Calculated properties

When the recoil ejection of SiH3 from the surface of Si(100)-(2×1), with one H on each dimer atom, then modified (added HCl: 5.1 per nm²) (kick along the outward normal to the group SiH3 as a whole, which has 1 Si-Si bond to the surface and whose Si lies 2.39 Å below the highest atom, 1.18 nm² cell at 0 K, one trajectory after a recoil of 4.047 eV) is calculated with r²SCAN molecular dynamics, the Δz(SiH₃, t = 195.81 fs) is 3.50 Å, the Δz(SiH₃, t = 241.3 fs) is 4.02 Å and the Δz(SiH₃, t = 280.9 fs) is 4.51 Å.